Simulation summary

According to hybrid DFT (HSE06), C on O's site next to N on O's site in monoclinic HfO2 (P21/c) (charge 0, spin 1/2, on the O site with 4 Hf at a mean 2.20 Å and the O site with 3 Hf at a mean 2.08 Å, about C1 symmetry, nucleus: Hf with 6 O at 2.02 to 2.36 Å and 1 C at 2.31 Å, 2.31 Å from the atom with the most spin) (remark: this charge is never the stable one) has an atomic spin population (Voronoi partitioning) of 0.034 electrons and a Nd↑ − Nd↓ in the atom's PAW sphere of 0.026 electrons.

At the hybrid DFT (HSE06) level, copper at the yttrium position in orthorhombic yttrium(III) fluoride (Pnma, #62) (remark: this charge state isn't settled) shows a closest copper–fluorine distance, charge state -1 of 1.93 Å, a copper displacement from the lattice site in the -1 charge state of 0.81 Å, a closest copper–fluorine distance, charge state -2 of 2.30 Å, a copper displacement from the lattice site in the -2 charge state of 0.25 Å, a closest copper–fluorine distance, charge state -4 of 2.15 Å and a copper displacement from the lattice site in the -4 charge state of 1.24 Å.

According to DFT (r2SCAN), Cl at the Σ11 (113)[11̄0] STGB in fcc Rh (substitutional at Rh site, 1.19 solute atoms/nm²) has a shortest Cl–Rh interatomic distance of 2.34 Å, a Bader partial charge on the Cl solute of -0.41 e and a dilation normal to the GB plane relative to the clean GB of 0.03 Å.

At the PBEsol on HSE06 geometries level, lithium at the gallium position in hexagonal gallium mononitride (charge +1, spin 3/2, about Cs symmetry, nucleus: Ga with 4 N at 1.92 to 1.95 Å, 1.95 Å from the atom with the most spin, mean of 4 alike) (remark: a lower, rearranged state exists; the ground state is unsure) shows a CQ(⁶⁹Ga) of 8.78 MHz and an atomic spin population (Voronoi partitioning) of 0.000 electrons.